{"compound": "CuInSe₂", "space_group": "No. 121", "method": "r²SCAN and r²SCAN+rVV10", "static dielectric constant": 10.8, "observed": "CuInSe2 (I-42d): static permittivity = 13.6"}
{"compound": "YOCl", "space_group": "No. 166", "method": "r²SCAN and r²SCAN+rVV10", "static dielectric constant": 7.5}
{"compound": "Tm(SeO3)Cl", "space_group": "Pnma", "method": "r²SCAN", "static dielectric constant": 8.3}
{"compound": "PbTaF₇", "space_group": "No. 11", "method": "r²SCAN", "static dielectric constant": 19.1}
{"compound": "n = 3 Ruddlesden-Popper Ca₄Ti₃O₁₀", "method": "r²SCAN", "static dielectric constant": 195.0}
{"compound": "MnCr₂Se₂S₂", "space_group": "No. 216", "method": "r²SCAN and HSE06", "static dielectric constant": 10.7}
{"compound": "TlBF4", "space_group": "Pnma", "method": "r²SCAN", "static dielectric constant": 9.1}
{"compound": "NaNdO₂", "space_group": "No. 141", "method": "r²SCAN", "static dielectric constant": 18.7}
{"compound": "PrBi₂O₄Br", "space_group": "No. 123", "method": "r²SCAN", "static dielectric constant": 30.6}
{"compound": "V2(SO4)3", "space_group": "C2/c", "method": "r²SCAN+U and HSE06", "static dielectric constant": 8.9}
{"compound": "AgCoRhF6", "space_group": "P312", "method": "r²SCAN+U and HSE06", "static dielectric constant": 5.3}
{"compound": "Sr2Ca3P4", "space_group": "P21/c", "method": "r²SCAN", "static dielectric constant": 18.2}
{"compound": "RbIn5S8", "space_group": "C2/m", "method": "r²SCAN", "static dielectric constant": 22.7}
{"compound": "c-Na₃PSe₄", "method": "r²SCAN", "static dielectric constant": 11.3}
{"compound": "Y₆Al₂SiS₁₄", "space_group": "No. 143", "method": "r²SCAN", "static dielectric constant": 16.0}
{"compound": "Cs2TaCl6", "space_group": "Fm-3m", "method": "r²SCAN+rVV10 and HSE06", "static dielectric constant": 5.3}